Calculated properties

r2SCAN meta-GGA predicts that a free-standing 3.1 nm thick (110) film of Al1 Sc1 [#221] (13 atomic layers) has a relaxed interlayer spacing (layers 1 and 2 from the top) of 2.405 Å, a relaxed interlayer spacing (layers 2 and 3 from the top) of 2.439 Å and a relaxed interlayer spacing (layers 3 and 4 from the top) of 2.367 Å.
r2SCAN meta-GGA predicts that a free-standing 1.14 nm thick (110) film of Si2 W1 [#139] (5 atomic layers, with 5.6 H atoms/nm² adsorbed in an ordered layer on the top face) has a relaxed interlayer spacing (layers 1 and 2 from the top) of 2.276 Å, a relaxed interlayer spacing (layers 2 and 3 from the top) of 2.281 Å and a relaxed interlayer spacing (layers 3 and 4 from the top) of 2.273 Å.
r2SCAN meta-GGA predicts that a free-standing 0.7 nm thick (001) film of Pt2 Si1 [#139] (5 atomic layers, both faces Si-terminated) has a relaxed interlayer spacing (layers 1 and 2 from the top) of 1.406 Å, a relaxed interlayer spacing (layers 2 and 3 from the top) of 1.534 Å and a relaxed interlayer spacing (layers 3 and 4 from the top) of 1.534 Å.
r2SCAN meta-GGA predicts that a free-standing 1.11 nm thick (10-10) film of Al3 Ni2 [#164] (10 atomic layers, both faces Al-terminated) has a relaxed interlayer spacing (layers 1 and 2 from the top) of 1.071 Å, a relaxed interlayer spacing (layers 2 and 3 from the top) of 1.182 Å and a relaxed interlayer spacing (layers 3 and 4 from the top) of 1.116 Å.
DFT (PBEsol) gives a free-standing 0.68 nm thick (111) film of Pt [#225] (3 atomic layers, with 7.5 N atoms/nm² adsorbed in an ordered layer on the top face) (remark: the adsorbed layer is unstable against desorbing as molecules) a relaxed interlayer spacing (layers 1 and 2 from the top) of 2.330 Å and a relaxed interlayer spacing (layers 2 and 3 from the top) of 2.297 Å.
r2SCAN meta-GGA gives a free-standing 1.09 nm thick (111) film of Al2 Sc1 [#227] (9 atomic layers, both faces Al-terminated and cut 1.64 Å above the next Sc layer) a relaxed interlayer spacing (layers 1 and 2 from the top) of 1.425 Å, a relaxed interlayer spacing (layers 2 and 3 from the top) of 0.713 Å and a relaxed interlayer spacing (layers 3 and 4 from the top) of 0.619 Å.
r2SCAN meta-GGA gives a free-standing 2.9 nm thick (100) film of Al2 Au1 [#225] (19 atomic layers, both faces Al-terminated) a relaxed interlayer spacing (layers 1 and 2 from the top) of 1.472 Å, a relaxed interlayer spacing (layers 2 and 3 from the top) of 1.495 Å and a relaxed interlayer spacing (layers 3 and 4 from the top) of 1.507 Å.